DFT results

We ran transition-state theory on r2SCAN+rVV10 on SiH4 adsorbed on amorphous Al2O3 with 7.2 OH per nm² (1.11 nm² cell) (remark: not checked against measurements; includes a surface proton's move; one patch of a glass that a learned potential made; the slab has a lower form) and found that its kB T² d ln k_des/dT for molecular desorption at 250 °C is 0.33 eV, its log10 of the desorption prefactor of the molecularly adsorbed species in s⁻¹ at 250 °C is 14.7, its log10(k_des/s⁻¹) for molecular desorption at 150 °C is 10.8, its log10(k_des/s⁻¹) for molecular desorption at 250 °C is 11.5, its log10(k_des/s⁻¹) for molecular desorption at 350 °C is 12.0 and its log10(k_des/s⁻¹) for molecular desorption at 450 °C is 12.3.
When HfCl4 adsorbed on a full inhibitor layer of pyrrole (bound by pyrrole + OH* → C4H4N* + H2O; 3.3 per nm²) on amorphous HfO₂ with 6.7 OH per 100 Å² of surface (1.19 nm² supercell) is calculated with transition-state theory on ωB97M-V//r2SCAN+rVV10 (remark: not checked against measurements; one patch of a glass that a learned potential made; with estimated vibrations), the kB T² d ln k_des/dT for molecular desorption at 250 °C is 1.02 eV, the log10(k_des/s⁻¹) for molecular desorption at 150 °C is 6.1, the log10(k_des/s⁻¹) for molecular desorption at 250 °C is 8.4 and the log10(k_des/s⁻¹) for molecular desorption at 350 °C is 10.0.